{"formula": "wurtzite GaN", "case": "As dopant on a N site adjacent to Be at an interstitial site, charge +2, Cs symmetry, local vibrational mode: the 6th highest of 7, in a phonon gap", "xc": "r2SCAN meta-GGA", "remark": "its lab check passed, but had no case like this", "Δω_harm (¹⁴N → ¹⁵N at an N site 1.71 Å from the defect Be) [1/cm]": -5.1}